First-principles data

formula & symmetry & theory & optical reflectivity R at 450 nm [%] & optical reflectivity R at 550 nm [%] & optical reflectivity R at 633 nm [%] & optical reflectivity R at 650 nm [%] \\
\hline
Pd$_4$Au & Immm & r²SCAN & 63 & 67 & 70 & 71 \\
HfTiCu & P4/mmm & r²SCAN & 59 & 60 & 61 & 60 \\
Mg2Ir3Ge2 & R-3m & r²SCAN & 51 & 51 & 53 & 52 \\
Ca2PdGa3 & P63/mmc & r²SCAN & 54 & 55 & 61 & 62 \\
La2Au4Ga3Al & P-4m2 & r²SCAN & 48 & 57 & 55 & 55 \\
La$_3$Cu$_2$S$_6$ & I4/mmm & r²SCAN & 29 & 25 & 23 & 22 \\
LaRhGe2Si & I4mm & r²SCAN & 49 & 54 & 54 & 54 \\
La$_6$RuIr$_2$Br$_3$ & C2/m & r2SCAN+rVV10 & 35 & 31 & 36 & 36 \\
Mg3PdPt2In3 & P-62m & r²SCAN & 53 & 74 & 76 & 76 \\
dihafnium nitride & R$\bar{3}$m & r²SCAN & 43 & 49 & 54 & 54 \\
MgHfZr$_2$N & P4/mmm & r²SCAN & 50 & 47 & 51 & 52 \\
Ba$_2$Zn$_5$Ge$_3$ & Ibam & r²SCAN & 54 & 52 & 49 & 48 \\
BiGe$_4$Te$_5$ & Immm & r2SCAN+rVV10 & 82 & 80 & 80 & 80 \\
Sc2Pt2Sn & P4/mbm & r²SCAN & 50 & 56 & 59 & 60 \\
Sr$_2$Pd$_4$AuSn$_3$ & P$\bar{4}$m2 & r²SCAN & 46 & 53 & 65 & 67 \\
LuAg$_2$ & I4/mmm & r²SCAN & 49 & 46 & 46 & 47 \\
Ba2SrMg & P4mm & r²SCAN & 49 & 53 & 59 & 60 \\
SrPd2In & Pmma & r²SCAN & 53 & 58 & 62 & 62 \\
Sn$_5$As$_4$S & I4/mmm & r²SCAN & 71 & 71 & 66 & 64 \\
Ti$_2$W$_2$Mn & I4/mmm & r²SCAN & 52 & 54 & 54 & 53 \\
Ca2Ir2ZnAl & Ibam & r²SCAN & 56 & 59 & 62 & 62 \\
V$_2$NiAu & P4/mmm & r²SCAN & 58 & 57 & 56 & 56 \\
NbVB4 & P6/mmm & r²SCAN & 49 & 58 & 68 & 70 \\
Ti$_4$InBiN$_2$ & P$\bar{6}$m2 & r²SCAN & 51 & 51 & 57 & 58 \\
Ba$_6$PdAg$_5$ & Cmmm & r²SCAN & 48 & 43 & 36 & 34 \\
Ti$_2$BiN & P6$_3$/mmc & r²SCAN & 53 & 51 & 57 & 58 \\
Hf$_3$NiAl$_2$N & Fd$\bar{3}$m & r²SCAN & 43 & 45 & 51 & 51 \\
Mg$_3$Ag$_3$Sn & P6$_3$/m & r²SCAN & 75 & 76 & 75 & 75 \\
Ag$_4$Sn$_2$Se$_5$ & R$\bar{3}$m & r2SCAN+rVV10 & 45 & 44 & 36 & 36 \\
Ca$_2$SnGe & Amm2 & r²SCAN & 44 & 47 & 41 & 39 \\
LiPd$_6$Pt & Fm$\bar{3}$m & r²SCAN & 66 & 68 & 77 & 78 \\
Sc$_6$Pt$_5$In & Cmmm & r²SCAN & 26 & 40 & 53 & 56 \\